* silicon dangling bond with two N neighbors and one O neighbor, near the interface between Si(001) and Si2N2O, 3.5 Å into the amorphous Si2N2O from interface 1, total charge 0, reaction: Si• + HCl → Si-Cl + H: DFT-r2SCAN (remark: one path at one site in one model; an end point may not be fully relaxed; the path dips below its start; not checked against measurements) initial-state energy relative to the isolated neutral dangling bond and gas-phase HCl 1.01 eV
* threefold-coordinated Si atom bonded to two Si and one O, close to the interface of HfO2/SiO2 on Si(001), 0.6 Å into the Si from interface 1, the upper (001) face of Si against SiO2, total charge 0, reaction: Si• + HCl → Si-Cl + H: DFT-r2SCAN (remark: one path at one site in one model; the released atom ends up bonded, not free; not checked against measurements) initial-state energy relative to the isolated neutral dangling bond and gas-phase HCl 0.54 eV, TS energy referenced to the separated reactants, neutral dangling bond and gas-phase HCl 1.00 eV, asymptotic reaction energy (separated reactants to separated products) 0.61 eV
* threefold-coordinated Ga atom with one dangling bond and three N neighbours, near the interface between SiO2 and the polar faces of Al0.25Ga0.75N, 0.6 Å into the Al0.25Ga0.75N from interface 1, the metal face, (0001), of Al0.25Ga0.75N against SiO2, total charge 0, reaction: Ga• + HCl → Ga-Cl + H: HISS (remark: one path at one site in one model; the released atom ends up bonded, not free; an end point may not be fully relaxed; may include a change elsewhere in the stack; the path dips below its start; not checked against measurements) initial-state energy relative to the isolated neutral dangling bond and gas-phase HCl 0.54 eV
* a Si dangling bond (backed by three O) near the interface of SiO2 on Si(001) (model 2), 2.6 Å into the amorphous SiO2 from interface 1, total charge 0, reaction: among the atoms of Si• + HCl, a step that breaks H-Cl and Si-H and forms Si-H and Si-Cl: DFT-HSE06 (remark: one path at one site in one model; the dangling bond's spin starts on another atom; not checked against measurements) initial-state energy relative to the isolated neutral dangling bond and gas-phase HCl -0.35 eV, final-state energy on the reaction path, measured from the unreacted neutral dangling bond and isolated HCl 0.08 eV, asymptotic reaction energy (separated reactants to separated products) 0.06 eV
* threefold-coordinated Ga atom with one dangling bond and three N neighbours, near the interface between SiO2 and the polar faces of GaN, 0.7 Å into the GaN from interface 1, the Ga face, (0001), of GaN against SiO2, total charge 0, reaction: among the atoms of Ga• + HCl, a step that breaks O-H and forms Ga-Cl: DFT-r2SCAN (remark: one path at one site in one model; not checked against measurements) initial-state energy relative to the isolated neutral dangling bond and gas-phase HCl -0.37 eV, asymptotic reaction energy (separated reactants to separated products) 0.69 eV
* Ga dangling bond with two As and one O back-bond near the Al2O3/cation-terminated In0.5Ga0.5As(001) interface, 0.5 Å into the In0.5Ga0.5As from interface 2, the lower cation-terminated (001) face of In0.5Ga0.5As against Al2O3, total charge 0, reaction: Ga• + HCl → Ga-Cl + H: DFT-HSE06 (remark: one path at one site in one model; the dangling bond's spin starts on another atom; the released atom ends up bonded, not free; not checked against measurements) initial-state energy relative to the isolated neutral dangling bond and gas-phase HCl 0.29 eV, TS energy referenced to the separated reactants, neutral dangling bond and gas-phase HCl 0.42 eV, asymptotic reaction energy (separated reactants to separated products) 0.70 eV